Formula & System & Functional & Remark & ∫(ρ↑ − ρ↓) dV over the atom's Voronoi cell [electrons] \\
\hline
diamond cubic Si & interstitial vanadium, charge 0, spin 5/2, about Td symmetry, nucleus: Si with 4 Si at 2.36 Å, 6.09 Å from the atom with the most spin, mean of 24 alike & r2SCAN on HSE06 geometries & the ground state is unsure & 0.010 \\